* elpasolite BiAgCs₂Cl₆: r²SCAN electronic permittivity by r2SCAN 3.83
* SnPtS (Pca2₁, No. 29): r²SCAN electronic permittivity by r2SCAN 16.77
* TcTlO₄ (I4₁/a, No. 88): r²SCAN electronic permittivity by r2SCAN 4.26
* BiRaO₂Br (Cmcm, No. 63): r²SCAN electronic permittivity by r2SCAN 4.06
* TaTiBaKO₆ (R3m, No. 160): r²SCAN electronic permittivity by r2SCAN 5.13
* S₂Br₂ (Aea2, No. 41): r²SCAN electronic permittivity by r2SCAN 4.62
* RbIO4 (I41/a): r²SCAN electronic permittivity by r2SCAN 2.56
* BiAgLi₆O₆ (R3̄m, No. 166): r²SCAN electronic permittivity by r2SCAN 4.44